Calculated properties

Crystal & Case & Functional & Remark & E_seg relative to a substitutional site in bulk NiAl (negative if bound) [eV] \\
\hline
interfacial P replacing Al in the CSL-matched NiAl(110)/AlN(000-1) interface with N-terminated wurtzite AlN & substituting on the most compressed Al site, one solute atom per 0.93 nm², matched at 8:11 surface cells, rotated by 12.4°, AlN strained by 3.7% and -2.7% & r²SCAN & not checked against measurements; an idealized interface, with no sites tried inside the AlN & -1.16 \\
substitutional Cu on the Al sublattice at the Σ7 (321)/[-111] STGB in CsCl-type NiAl & substituting for Al 2.8 Å from the boundary plane, one solute atom per 0.92 nm² & r²SCAN & not checked against measurements & -0.04 \\